DFT results

Within r2SCAN, a defect pair of a Si monovacancy and Cl substituting for C (V(Si)–Cl(C)) in 4H-silicon carbide (hk configuration, C(h) and Si(k) sites, total magnetic moment 2 μ_B for q = +1 and 1 μ_B for q = 0) (remark: the spin is unsure; such barriers missed their lab check, and real ones can be far lower) is found to have a Marcus barrier for conduction-band electron capture by the +1 charge state of 1.25 eV, a classical hole capture barrier at charge 0 from the configuration coordinate diagram of 0.73 eV and a ΔEb for h⁺ capture (Marcus), initial charge state 0 of 0.68 eV.
A defect pair of Zn at a substitutional site and Al at a substitutional site (Zn(Si)–Al(Si)) in diamond cubic silicon (net spin moment: 1 μB for charge 0, 0 μB for charge -1) was studied in HISS (remark: from an extrapolated curve; such barriers missed their lab check, and real ones can be far lower), where its Marcus barrier for conduction-band electron capture by the 0 charge state equals 1.75 eV, its classical hole capture barrier at charge -1 from the configuration coordinate diagram equals 0.08 eV and its ΔEb for h⁺ capture (Marcus), initial charge state -1 equals 0.04 eV.